{"compound": "HfMgF₆", "space_group": "No. 225", "method": "LDA", "me* [m_0]": 0.61}
{"compound": "TaNb5Co2", "space_group": "I4/mmm", "method": "MS-PBEl", "electronic DOS in a window of about ±0.2 eV centered on the Fermi energy [states/eV per atom]": 1.052}
{"compound": "Ga₂Co₂ZrLa", "space_group": "No. 164", "method": "HSE06", "electronic DOS in a window of about ±0.2 eV centered on the Fermi energy [states/eV per atom]": 0.584}
{"compound": "ThSrCl₆", "space_group": "No. 148", "method": "r²SCAN", "lowest zone-centre optic mode frequency (negative when imaginary) [cm-1]": 52.01}